Simulation summary

optB88-vdW run on AlZrIn6 (P4/mmm, tetragonal) finished: calculated Eg = 0.00 eV
OFR2 run on WSi (Amm2, orthorhombic) finished: calculated Eg = 0.00 eV